Computed values

Ba2LiAg3In3Ge (space group P-4m2)
functional: PET-OMat-S (machine-learned potential)
remark: doubtful: it relaxed to a cell whose proportions differ from the given one's by over 8%
highest zone-center phonon frequency of the computed cell: 294.7 cm-1
enthalpy of mixing ΔH_mix from the P4̄m2 end members Ba₂LiAg₃In₄ and Ba₂LiAg₃Ge₄: 21.07 meV/atom

La₂SrBa₃O₆ (space group #5)
functional: MACE-MPA-0 (machine-learned potential)
highest zone-center phonon frequency of the computed cell: 282.0 cm-1
enthalpy of mixing ΔH_mix from the Immm end members Ba₂LaO₃ and Sr₂LaO₃: 1.892 meV/atom

PbCaGeO₄ (space group #43)
functional: PBEsol0
highest zone-center phonon frequency of the computed cell: 780.3 cm-1

Mg₂HgCd₂S₄Se (space group #44)
functional: SevenNet-l3i5 (machine-learned potential)
highest zone-center phonon frequency of the computed cell: 273.2 cm-1